Computed values

4H-SiC, complex formed by Si on the C site and an As substitutional on Si, 4H polytype, charge 0, spin 1/2, on the hexagonal site of C and the quasi-cubic site of Si, about Cs symmetry, nucleus: C with 4 Si at 1.89 Å, 3.56 Å from the atom with the most spin, mean of 2 alike | HSE06 hybrid DFT (remark: this charge is never the stable one) | principal ¹³C hyperfine value (smallest in size): 26.4 MHz | principal ¹³C hyperfine value (middle in size): 26.4 MHz | principal ¹³C hyperfine value (largest in size): 27.0 MHz | core-polarization part of the isotropic ¹³C hyperfine coupling: 0.68 MHz
amorphous In-Ga-Zn oxide (In:Ga:Zn = 2:3:1), O atom (bonded to 1 In and 2 Ga at 1.85 to 2.11 Å), defect-free, quenched sample 5 | HSE06 on r2SCAN geometries (remark: such values missed their lab check; a learned potential made the glass) | quadrupole coupling C_Q of ¹⁷O: -2.82 MHz
MoO2Cl2 adsorbed on hydroxylated tetragonal SrTiO3(001), SrO-ended, with 3.3 OH that bridge two Sr and 3.3 lattice OH per nm², coverage 0.83 per nm², reacted: split into MoO2Cl (on O and Sr) and Cl (on Sr), 1 Mo-Cl bond opened | rev-vdW-DF2//r2SCAN+rVV10 (remark: not checked against measurements; the real surface's reconstruction is left out; the surface is metastable, as it has a lower form; other products may be lower) | reactive adsorption energy from the gas (negative if exothermic): -3.03 eV
dissociation of adsorbed SiBr2N(CH3)2 to adsorbed N(CH3)2 and SiBr2 on Si-terminated HfSi(210) (lattice constants b < c < a) | rev-vdW-DF2 (remark: not checked against measurements; a bond is so stretched that an adsorbate may be little more than its pieces) | reaction energy (each species adsorbed separately): -0.12 eV
the reaction CH3* → CH2* + H* on Rh(211) precovered with 7.5 CH3 per nm², 1.07 nm² cell | r2SCAN+rVV10//rev-vdW-DF2 (remark: the same calculation in rev-vdW-DF2 missed its lab check on clean surfaces' barriers; an adsorbed state may be short-lived; the layer rearranges into a higher form than its reference, and a lower one may exist; the slab's lower magnetic state isn't used) | reverse activation barrier from the separately adsorbed products: 0.59 eV
C2 adsorbed on Si-terminated NbSi2(10-12) precovered with 11.7 Si per nm², 1.53 nm² cell | optB88-vdW//rev-vdW-DF2 (remark: the same calculation in rev-vdW-DF2 missed its lab check on clean surfaces; the surface itself rearranges; the layer rearranges into a lower form than its reference) | formation energy (against CH4(g) and H2(g)): 3.92 eV | change in adsorption energy from the clean surface (positive if weaker): 0.66 eV
reaction Ru(PF3)* → Ru* + PF3* on Ru(0001) precovered with 5.9 CO per nm², surface cell area 1.02 nm² | optB88-vdW//rev-vdW-DF2 (remark: this method puts whole depositions too far uphill; a bond is so stretched that an adsorbate may be little more than its pieces; a ligand is bound by another atom than usual) | reaction energy (each species adsorbed separately): -0.20 eV
zinc-blende ZnS(110) with as many H2S as top-layer Zn, one in three dissociated to SH and H, surface S atom (bonded to H and Zn, and to O of the adsorbate; donating an H bond to S; 0.2 Å below the adsorbate-free surface's top heavy atom) beside reacted atomic O (turned into OH (with H from the slab, on S)), adsorption density 0.82 nm⁻² | HSE06 ΔSCF on r2SCAN+rVV10 geometries (remark: its lab check passed, but had no case like this; the surface is metastable, as it has a lower form; other products may be lower; less sure, as electrons probably drifted into a level that the hole pulls down) | core-level S 2p3/2 binding energy (from the vacuum level of the adsorbate-free surface, calibrated to one measured line): 169.65 eV | core-level S 2p3/2 binding-energy shift (relative to the substrate's own line): 3.29 eV
the reactant complex of the gas-phase protolysis MoBr4 + H2O2 → Mo(OOH)Br3 + HBr, triplet | ωB97X-D3(BJ) | H-Br distance (bond that the reaction forms): 2.41 Å | H-Br Mayer bond order (bond that the reaction forms): 0.07
one NH3 molecule on suspended monolayer hexagonal BN with a 13-atom hole of the three rings around one B whose 9 rim atoms are each passivated by one H, at the TS for diffusion through the layer | r2SCAN+rVV10 (remark: within the noise) | harmonic wavenumber of the guest with the sheet held still (10th highest mode): 99 cm-1 | harmonic wavenumber of the guest with the sheet held still (11th highest mode): 26 cm-1 | imaginary wavenumber along the path with the sheet held still: 84 cm-1
dissociation of adsorbed AlCl3 into adsorbed AlCl2 and Cl on Al/Sc-terminated Al3Sc(111) at a preadsorbed Sc coverage of 10.3 nm⁻², surface cell area 1.16 nm² | harmonic transition-state theory on RPBE//rev-vdW-DF2 (remark: the surface itself rearranges; the program warned about an electronic state; may be too fast, as any rise to the separated fragments isn't counted) | log10 of the reaction probability per collision from the gas (300 °C): 0.0
AlN, complex formed by a N interstitial and a Sc substitutional on Al, defect charge +1, total spin 1, approximate point group Cs | PBEsol on HSE06 geometries | net spin on all the Al atoms: 0.15 electrons | net spin on all the N atoms: 1.77 electrons | net spin on all the Sc atoms: 0.08 electrons
bilayer of GaSe-type GaInS2 (S-In-Ga-S from the bottom) on HfSe2 in AbC CaaC stacking, stacking written from the bottom layer up, anion sites capitalized, lattice mismatch fully accommodated by strain | DFT-LDA (remark: not checked against measurements) | energy relative to AbC AbbA stacking: 71.46 meV per unit cell | interlayer spacing between the facing atomic planes: 3.530 Å | electrostatic potential step (vacuum above minus below): 439.5 mV
pristine β-Si3N4(0001), surface Si atom (bonded to 3 N, and to O of the adsorbate; 0.2 Å below the adsorbate-free surface's top heavy atom) beside intact adsorbed HCOOH, adsorption density 0.67 nm⁻² | PBEsol ΔSCF on r2SCAN+rVV10 geometries (remark: its lab check passed, but had no case like this; the surface is metastable, as it has a lower form; at best metastable, as a reacted form is lower) | core-level Si 2p3/2 binding energy (from the vacuum level of the adsorbate-free surface, calibrated to one measured line): 106.53 eV | core-level Si 2p3/2 binding-energy shift (relative to the substrate's own line): -0.20 eV
amorphous In-Ga oxide (In:Ga = 3:1), O atom (bonded to 2 In and 2 Ga; 3.35 Å from the defect) at an O vacancy (charge 0; the missing O was bonded to 3 In; nearest metals In at 1.6 Å, In at 1.8 Å, In at 2.3 Å, Ga at 3.6 Å and In at 3.8 Å) | HSE06 on r2SCAN geometries (remark: such values missed their lab check; a learned potential made the glass) | quadrupole coupling C_Q of ¹⁷O: 1.92 MHz
BeSe in F-43m, cubic, pure shear stress on the (111) plane in the [11-2] direction | RPBE | true shear stress (at 1.4% shear strain): 0.61 GPa | true shear stress (at 3.5% shear strain): 1.47 GPa | true shear stress (at 7% shear strain): 2.78 GPa | true shear stress (at 10.5% shear strain): 3.93 GPa | true shear stress (at 14% shear strain): 4.92 GPa | true shear stress (at 17.5% shear strain): 5.76 GPa
amorphous multicomponent oxide with In, Ga and Zn cations in a mole ratio of 10:1:1, H atom (neighbours Zn at 1.78 Å (which has 5 O), In at 1.92 Å (6 O); nearest O at 2.50 and 2.57 Å) at interstitial H (charge -1; as H on metal; nearest metals Zn at 1.8 Å, In at 1.9 Å, In at 2.9 Å, In at 3.3 Å and In at 3.4 Å) | LAK on r2SCAN geometries (remark: such values missed their lab check, which had only other elements; a learned potential made the glass; the structure isn't a minimum in HSE06; usually not the lowest form at this charge) | quadrupole coupling C_Q of ²H: 0.039 MHz | field-gradient asymmetry η: 0.55
TiSi2 in Cmcm, orthorhombic, freestanding 1.14-nm-thick (110)-oriented thin film, atomic layers: 20, termination: Si on both faces, as-cut spacing to next Si layer: 0.40 Å, temperature: 300 K, transport direction: [001], projection: atomic spheres | r2SCAN meta-GGA | share of the ballistic conductance (layer 1 from the top, Si): 5.0 % | share of the ballistic conductance (layer 2 from the top, Si): 2.6 % | share of the ballistic conductance (layer 3 from the top, Si): 4.2 % | share of the ballistic conductance (layer 4 from the top, Ti): 15.6 % | share of the ballistic conductance (layer 5 from the top, Ti): 11.5 % | share of the ballistic conductance (layer 6 from the top, Si): 0.9 %
gas-phase reaction [GaMe2I]2 → 2 GaMe2I | a collision-limit estimate on ωB97M-V//PBE0-D3(BJ) (remark: not checked against measurements) | log10 of an upper bound on the high-pressure rate constant in s⁻¹ (400 °C): 12.0
hydroxylated monoclinic HfO2(-111), with 2.3 terminal OH and 2.3 bridging OH per nm², reaction O-H* + O-Zr(NMe2)3* → (O)2Zr(NMe2)2* + HNMe2 (later ligand exchange; following O-H* + Zr(NMe2)4 → O-Zr(NMe2)3* + HNMe2; the grafted Zr is bonded to two O of the surface), 1.31 nm² cell | ωB97M-V//r2SCAN+rVV10 (remark: r2SCAN+rVV10 missed its lab check on barriers; other bonds change too) | reverse barrier (from the adsorbed products): 0.88 eV
a free-standing (001) film of 6 cation layers cut from polar orthorhombic (Pca21) ZrO2, polar axis c, 1×2 cell, with 2 × (OH⁻ added on the positive face and H⁺ added on the negative face), doped with 1 N for O and 1 F for O per 53 Å² cell, dopants in the outermost cation layer at the polarization's positive face | r2SCAN on r2SCAN+rVV10 geometries (remark: not checked against measurements; includes a lasting rearrangement of the host) | solution energy (taking up HF and NH3 and giving off H2O): 0.162 eV per N
amorphous In-Ga oxide (In:Ga = 1:2), O atom (of those within 4 Å) whose 1s level changes most at an O vacancy (charge +2) | LAK ΔSCF on r2SCAN geometries (remark: not checked against measurements; a learned potential made the glass; without the cell's charged background, about 0.2 eV higher per unit of positive charge; some sites include a lasting rearrangement of the glass) | core-level O 1s binding-energy shift (relative to its element's mean in the defect-free film, mean over 37 sites): 0.39 eV | core-level O 1s binding-energy shift (relative to its element's mean in the defect-free film, lowest of 37 sites): -0.58 eV | core-level O 1s binding-energy shift (relative to its element's mean in the defect-free film, highest of 37 sites): 1.18 eV | core-level O 1s binding-energy shift (relative to its element's mean in the defect-free film, mean over the 8 sites where it's bonded to 3 Ga): 0.75 eV | core-level O 1s binding-energy shift (relative to its element's mean in the defect-free film, mean over the 5 sites where it's bonded to 2 In and 1 Ga): -0.02 eV | core-level O 1s binding-energy shift (relative to its element's mean in the defect-free film, mean over the 6 sites where it's bonded to 2 In and 2 Ga): 0.45 eV
O vacancy defect near the Si(110)–nitrided SiO2 interface, 0.6 Å deep in amorphous SiO2 measured from interface 1, site bonded to 2 Si atoms, Fermi level at the VBM of Si, O2 molecules as reservoir | HSE06 hybrid DFT (remark: one site in one model; not checked against measurements) | formation energy (charge 0): 4.23 eV
gaseous Re(CH3CH(CH3)O)Cl4 | ωB97M-V//ωB97X-D3(BJ) (remark: the singlet is spin-contaminated, so the true gap may be twice this; strong spin-orbit coupling is left out) | energy of the singlet relative to the triplet: 30.3 kJ/mol